First-principles data

displacement of one H2O from [Pb(HO2)(H2O2)(OH)] by HO2⁻ to yield [Pb(HO2)3]⁻ in water, ligand, in any protonation state: peroxide | r²SCAN-D4/SMD//B3LYP-D4 with no outer waters (remark: the same calculation in ωB97M-V/SMD missed its lab check; the method's mean absolute error on like measurements is 8.8 log units) | log K for binding at 25 °C: 12.8
homoepitaxial Rh adatom on Rh(100) | DFT (PBEsol) (remark: the same calculation in r2SCAN+rVV10 missed its lab check on barriers) | adatom migration barrier for hopping in the most favorable direction: 1.012 eV | adatom–substrate atom exchange barrier: 1.326 eV
clean (110) facet of Mo, reaction Mo(cht)(CO)3 → Mo(cht)(CO)2* + CO* (Mo(cht)(CO)3 = tricarbonyl(cycloheptatriene)molybdenum), 1.12 nm² cell, gas at 10 Pa | transition-state theory on r²SCAN+rVV10 (remark: this method missed its lab check on sticking probabilities; a higher saddle may lie on the way; the adsorbed molecule has a nearly broken bond; the product can fall back, so it assumes a further step that takes 1 s) | lg(r_net / s⁻¹) per site, competing pathways excluded, T = 150 °C: 2.4 | lg(r_net / s⁻¹) per site, competing pathways excluded, T = 250 °C: 2.0 | lg(r_net / s⁻¹) per site, competing pathways excluded, T = 350 °C: 1.6 | lg(r_net / s⁻¹) per site, competing pathways excluded, T = 450 °C: 1.4
As substituting for Si at the coincidence interface of tetragonal MoSi2(110) with Si-terminated 3C-SiC(111), one solute atom per 0.71 nm², matched at 4:9 surface cells, rotated by 0.1°, SiC strained by -2% and -2.3% | DFT (PBEsol) (remark: the same calculation in r2SCAN missed its lab check; an idealized interface, with no sites tried inside the SiC; includes a transfer of charge that parted faces wouldn't have) | Rice-Wang embrittlement energy per solute atom, signed negative for embrittlers and positive for cohesion enhancers, solute ending up on the SiC fracture surface: -1.28 eV
a-InGaZnO (In:Ga:Zn = 5:1:3), In atom (bonded to 6 O; 3.36 Å from the defect) at an O vacancy (charge +2; the missing O was bonded to 3 In and 1 Ga; nearest metals In at 2.3 Å, In at 2.3 Å, Ga at 2.5 Å, In at 2.6 Å and In at 3.4 Å) | HSE06 on r²SCAN geometries (remark: such values missed their lab check, which had only other elements; a learned potential made the glass) | quadrupole coupling constant C_Q of ¹¹⁵In: 263 MHz
Gd in place of Hf at the 180° domain wall on (100) in polar orthorhombic (Pca21) Hf0.5Zr0.5O2, with the tetragonal pattern reversed and the polar layers in register, cations ordered in planes that alternate along c, charge -1, defect at (0, 0, 0) of the non-polar parent's cell, one defect per 51 Å² of wall, wall moving with oxygen crossing the cation plane | r²SCAN on r²SCAN+rVV10 geometries (remark: not checked against measurements; uncorrected for its images' field, which can attract the wall) | barrier to the wall stepping through the defect in the more favorable direction: 0.010 eV | barrier to the wall stepping through the defect in the less favorable direction: 0.211 eV | overall energy barrier for the domain wall to pass the defect, easier direction: 0.311 eV | largest overall uphill energy for the domain wall to get past the defect, harder of the two directions: 0.325 eV
Al2O3/Al0.25Ga0.75N(0001) interface with a nearby oxygen vacancy, 4.7 Å into the amorphous Al2O3 from interface 2, the N face, (000-1), of Al0.25Ga0.75N against Al2O3, at a site bonded to 3 Al | HSE06 hybrid DFT (remark: one site in one model) | total spin magnetic moment (q = +2): 0.00 μB | shortest Al-Al distance across the vacancy in charge state +2: 3.31 angstrom
t-phase Hf0.5Zr0.5O2 (P42/nmc) with 12.5% Sc (cation-site basis) and 3.12% compensating O vacancies (O-site basis), clamped to the polar phase's (111) plane at 0% biaxial strain, in its own lowest orientation, one quasi-random Hf14Zr14Sc4O62 cell | DFT-LDA (remark: not checked against measurements) | mean optical dielectric constant: 5.32
SiH2 adsorbed on monolayer MoS2 (freestanding), coverage 0.72 per nm², intact | RPBE-D3//r²SCAN+rVV10 (remark: not checked against measurements) | adsorption energy (negative if bound): -1.21 eV
3C-silicon carbide, Si-site vacancy (V_Si), 3C polytype, charge -1, spin 3/2, about Td symmetry, nucleus: Si with 4 C at 1.89 Å, 3.46 Å from the atom with the most spin, mean of 12 alike | PBEsol on HSE06 geometries (remark: the isotropic part lacks core polarization) | isotropic ²⁹Si hyperfine parameter A_iso: 0.46 MHz | ²⁹Si anisotropic hyperfine parameter b (with A∥ = a + 2b): -0.13 MHz
gas-phase dissociative ionization e⁻ + Al(C5Me5)Me → AlMe⁺ + C5Me5 + 2 e⁻ | ωB97M-V//ωB97X-D3(BJ) (remark: not checked against measurements) | thermochemical threshold E_th(0 K): 9.52 eV
monoclinic hafnium dioxide (#14), F-F pair (F_O–F_O), charge -1, spin 1/2, on the O site with 3 Hf at a mean 2.08 Å and the O site with 3 Hf at a mean 2.08 Å, about C1 symmetry, nucleus: F with 2 Hf at 2.16 to 2.17 Å, 1 F at 2.28 Å and 2 O at 2.44 to 2.47 Å, part of the defect, 2.96 Å from the atom with the most spin | HSE06 hybrid DFT (remark: in a test radical the isotropic part was over 25% off the all-electron value) | a_iso(¹⁹F): 24.3 MHz | b(¹⁹F) in A∥ = a + 2b: 5.78 MHz
F_O in amorphous In-Zn oxide (In:Zn = 1:2), charge +1, as a fluoride ion, with F bonded to Zn at 1.96 Å, Zn at 2.07 Å, In at 2.44 Å | r2SCAN meta-GGA (remark: a learned potential made the glass) | highest local vibrational mode frequency of the defect (harmonic, frozen host): 375 cm⁻¹ | Bader charge on that F atom: -0.79 e
CH3C(O)OOH + SiHF(SiH3)2 → CH3COOH + SiF(OH)(SiH3)2 (in water), undissociated molecules at 1 mol/L in pure water, no explicit solvent | DLPNO-CCSD(T)/CBS//B3LYP-D4 plus ωB97M-V/SMD solvation (remark: checked against only a few measurements) | reaction free energy at 25 °C: -444.0 kJ mol⁻¹
P substituting for W at the tetragonal WSi2(110)/Ti-terminated TiN(111) coincidence interface, substituting on the most open W site, one solute atom per 0.71 nm², matched at 4:9 surface cells, rotated by 0.2°, TiN strained by 1.2% and 0.4% | r2SCAN meta-GGA (remark: not checked against measurements; an idealized interface, with no sites tried inside the TiN) | E_seg relative to a substitutional site in bulk WSi2 (negative if bound): -3.90 eV
supported Cu_6 cluster on bare MgO(100), unreacted with the surface | rev-vdW-DF2 (remark: the same calculation in r2SCAN+rVV10 missed its lab check; the flat form isn't level) | energy of the heaped or upright form less the flat-lying form: -0.39 eV
gaseous InFI, name: fluoroiodoindium | ωB97X-D3(BJ) | harmonic vibrational wavenumber (mode 1 of 3, in increasing order): 91 cm⁻¹ | harmonic vibrational wavenumber (mode 2 of 3, in increasing order): 206 cm⁻¹ | harmonic vibrational wavenumber (mode 3 of 3, in increasing order): 566 cm⁻¹
Sn-doped InGaZnO4 (R3m, 25% of Ga sites substituted, 3.1×10²¹ cm⁻³), crystal with Ga and Zn in separate layers, periodic array of neutral dopants, at the undoped r2SCAN lattice, no spin-orbit coupling | LAK on r²SCAN geometries (remark: not checked against measurements) | root-mean-square matrix element for electron scattering by dopants, multiplied by the cell volume, at wavevector transfer 1.12 Å⁻¹ and 2.69 eV from the band edge: 94 eV Å³
CH2* → CH* + H* on the Si/Ti-terminated C54-TiSi2(131) surface (lattice parameters a < b < c) | r²SCAN+rVV10//rev-vdW-DF2 (remark: the same calculation in rev-vdW-DF2 missed its lab check) | transition-state energy relative to the adsorbed reactant: 0.88 eV
Ruddlesden-Popper Sr2TiO4 with 2 Sr replaced by La and 2 Ti replaced by Al per 4 formula units, lowest arrangement found, stress-free, space group Pmma | r²SCAN+rVV10 (remark: not checked against measurements) | effective coordination number (ECN) of strontium: 8.8 | largest deviation of Sr from its ideal lattice site: 0.07 angstrom | mean aluminum–ligand distance: 1.879 angstrom | smallest nearest-neighbor distance around Al: 1.868 angstrom | effective coordination number (ECN) of aluminum: 5.2 | largest deviation of Al from its ideal lattice site: 0.12 angstrom
a-InGaZnO (In:Ga:Zn = 10:1:1), In atom (bonded to 6 O; 3.40 Å from the defect) at interstitial H (charge -1; as H on metal; nearest metals In at 1.8 Å, In at 2.1 Å, In at 2.9 Å, In at 2.9 Å and In at 3.2 Å) | r2SCAN meta-GGA (remark: not checked against measurements; a learned potential made the glass; usually not the lowest form at this charge; without the cell's charged background, about 0.2 eV higher per unit of positive charge; with the core hole its sign may differ) | initial-state chemical shift of the In 1s binding energy from its mean in the defect-free film: 0.43 eV | defect-induced initial-state shift in the In 1s binding energy of the same atom: 0.06 eV
the gas-phase reaction MoOCl4 + B(OH)(OSiH3)2 → Mo(OB(OSiH3)2)(OH)Cl4, second reactant: a molecular model of boron's hydroxyl; surface modeled: silica | PBE0-D3(BJ)//ωB97X-D3(BJ) (remark: not checked against measurements) | enthalpy change from reactants to products at 298 K: 57.0 kJ mol⁻¹
bare cubic TaN(100), distorted, surface Ta atom (bonded to 5 N, and to O of the adsorbate; 0.6 Å below the adsorbate-free surface's top heavy atom) beside reacted CO (turned into CNO (with N from the slab, on Ta)), coverage 0.65 per nm² | RPBE ΔSCF on r²SCAN+rVV10 geometries (remark: its lab check passed, but had no case like this; the thin slab distorts; the surface is metastable, as it has a lower form; includes a rearrangement of the slab; the slab is probably too thin, so it may be 0.4 eV off; other products may be lower) | XPS chemical shift of Ta 4f7/2 from the substrate component: -0.08 eV
VCl5 (P-1) | rev-vdW-DF2 (remark: not checked against measurements; has imaginary modes) | Δ_fG at T = 200 °C, harmonic, referenced to V(s) + Cl2(g) at p(Cl2) = 1 bar: -0.843 eV/atom | Δ_fG at T = 300 °C, harmonic, referenced to V(s) + Cl2(g) at p(Cl2) = 1 bar: -0.780 eV/atom | Δ_fG at T = 400 °C, harmonic, referenced to V(s) + Cl2(g) at p(Cl2) = 1 bar: -0.717 eV/atom